According to optB88-vdW//rev-vdW-DF2, AlHI₂ on η2-CuAl(001), Al/Cu termination, axes chosen so that b < c < a (remark: the same calculation in rev-vdW-DF2 missed its lab check) has an adsorbate binding energy (negative = attractive) of -2.36 eV and an E_f [reference phases: Al(s), HI(g), H₂(g)] of -4.00 eV.
At the transition-state theory on HSE06-D3(BJ)//r²SCAN+rVV10 level, the reaction H(g) + CH3* → CH2* + H2(g) (abstraction by a radical) at a surface Si atom on otherwise H-covered cubic SiC(001)-2×1 (3C polytype) (Si-H at a neighbouring site, 1.52 nm² periodic surface cell) (remark: r2SCAN+rVV10 missed its lab check on barriers; a lower path may exist; the surface has already gained unpaired spins) shows a base-10 logarithm of the rate constant (s⁻¹) at 1100 °C, with the adsorbed state as the initial state of 11.6 and a base-10 logarithm of the rate constant (s⁻¹) at 1350 °C, with the adsorbed state as the initial state of 12.0.